Meep, on r2SCAN+rVV10 with the gap of HSE06 predicts that ordered Sb2Te0.5Se2.5 [P2_1/m] has a wire grid polarizer contrast ratio at 365 nm of 42.3 dB and a pass-axis transmittance of the wire grid at 365 nm of 63 %.

Meep, on r2SCAN predicts that yttrium arsenide [P6_3/mmc] has a wire grid polarizer contrast ratio at 365 nm of 22.1 dB and a pass-axis transmittance of the wire grid at 365 nm of 68 %.

Meep, on r2SCAN+U with the gap of HSE06 predicts that O6 Rh2 W1 [P321] has a wire grid polarizer contrast ratio at 365 nm of 22.4 dB and a pass-axis transmittance of the wire grid at 365 nm of 69 %.

Meep, on r2SCAN gives Ca5YPbCBiO [Pmmm] (gap: HSE06, wavelength: 365, period: 100, width: 30, height: 150) a wire grid polarizer contrast ratio at 365 nm of 26.1 dB and a pass-axis transmittance of the wire grid at 365 nm of 66 %.

Meep, on r2SCAN predicts that Ba1 Sb2 [P2_1/m] has a wire grid polarizer contrast ratio at 365 nm of 30.3 dB and a pass-axis transmittance of the wire grid at 365 nm of 65 %.